Simulation summary

formula & symmetry & functional & result \\
\hline
Rb2NpBr4F2 & C2/m & r²SCAN+U & number of electrons in occupied 4p states per Rb atom 6.0; mean energy of the filled rubidium 4p states measured from the valence band edge -9.62 eV; number of electrons in occupied 6d states per Np atom 1.5; mean energy of the filled neptunium 6d states measured from the valence band edge -3.02 eV; number of electrons in occupied 5f states per Np atom 3.7; mean energy of the filled neptunium 5f states measured from the valence band edge -1.20 eV \\
CaPd2Ge2 (calcium palladium germanide) & I4/mmm & r²SCAN & number of electrons in occupied 4d states per Pd atom 9.3; barycentre of the filled part of the Pd 4d band referenced to the Fermi energy -3.58 eV; number of electrons in occupied 4s states per Ge atom 1.5; barycentre of the filled part of the Ge 4s band referenced to the Fermi energy -9.01 eV; number of electrons in occupied 4p states per Ge atom 3.1; barycentre of the filled part of the Ge 4p band referenced to the Fermi energy -3.33 eV \\